| Formula | Symmetry | Functional | Result |
|---|---|---|---|
| Cu2InAlSSe3 | P1 | MACE-MPA-0+D3(BJ) (machine-learned potential) | formation energy -0.55 eV/atom |
| Al3IrTi | P3m1 | DFT-PBEsol | volume per atom 16.7 Å³/atom |